DFT results

Q: What does r2SCAN+rVV10 give for the rhombohedral V3Cr4 (11-20) surface (space group R3m) (slab thickness = 6.1 Å)?
A: The electronic DOS in a window of about ±0.2 eV centered on the Fermi energy is 1.195 states/eV per atom.

Q: What does r2SCAN meta-GGA give for the trigonal MoPd2Au2 (10-10) surface (space group P-3m1) (slab thickness = 4.8 Å)?
A: The electronic DOS in a window of about ±0.2 eV centered on the Fermi energy is 0.537 states/eV per atom.

Q: What does HSE06 hybrid DFT give for the tetragonal MgYSn2 (100) surface (space group I4/mmm) (slab thickness = 9.0 Å) (remark: doubtful)?
A: The electronic DOS in a window of about ±0.2 eV centered on the Fermi energy is 0.461 states/eV per atom.

Q: What does DFT-LDA give for the (001) surface of TaAuAl (space group P4/nmm) (8.7 Å film)?
A: The electronic DOS in a window of about ±0.2 eV centered on the Fermi energy is 0.446 states/eV per atom.

Task: estimate the r2SCAN+D3(BJ) result for the tetragonal Nb3Ge2 (100) surface (space group P4/mbm) (slab thickness = 10.2 Å).
Answer: electronic DOS in a window of about ±0.2 eV centered on the Fermi energy 0.578 states/eV per atom

Q: What does r2SCAN meta-GGA give for the orthorhombic CaNi2P4 (010) surface (space group Fddd) (slab thickness = 4.6 Å) (remark: doubtful)?
A: The electronic DOS in a window of about ±0.2 eV centered on the Fermi energy is 0.430 states/eV per atom.

Q: What does GGA-PBEsol give for tetragonal In2GaTe3 (space group I4/mmm)?
A: The electronic DOS in a window of about ±0.2 eV centered on the Fermi energy is 0.439 states/eV per atom, the G_H is 20.39 GPa, the E_VRH is 54.00 GPa, the C11 is 75.05 GPa, the C12 is 46.90 GPa and the C13 is 28.27 GPa.

Q: What does r2SCAN meta-GGA give for the tetragonal SrMnSb2 (101) surface (space group P4/nmm) (slab thickness = 4.1 Å) (remark: not the ground state)?
A: The electronic DOS in a window of about ±0.2 eV centered on the Fermi energy is 0.324 states/eV per atom, the near-E_F spin polarization is -1.63 % and the largest atomic spin magnetic moment is 3.775 μB.

Task: estimate the r2SCAN meta-GGA result for the orthorhombic Y2CuTe (110) surface (space group Cmcm) (slab thickness = 7.9 Å).
Answer: electronic DOS in a window of about ±0.2 eV centered on the Fermi energy 0.974 states/eV per atom

Task: estimate the HSE06 hybrid DFT result for the (110) surface of MgSc2Zn (space group P4mm) (6.6 Å film).
Answer: electronic DOS in a window of about ±0.2 eV centered on the Fermi energy 0.661 states/eV per atom

Task: estimate the GGA-PBEsol result for the (11-20) surface of RbWCl6 (space group R-3m) (4.7 Å film).
Answer: electronic DOS in a window of about ±0.2 eV centered on the Fermi energy 1.638 states/eV per atom

Q: What does GGA-PBEsol give for the perovskite YVO3 (001) surface (space group Pnma) (slab thickness = 7.8 Å)?
A: The electronic DOS in a window of about ±0.2 eV centered on the Fermi energy is 0.417 states/eV per atom, the near-E_F spin polarization is 99.78 % and the largest atomic spin magnetic moment is 1.548 μB.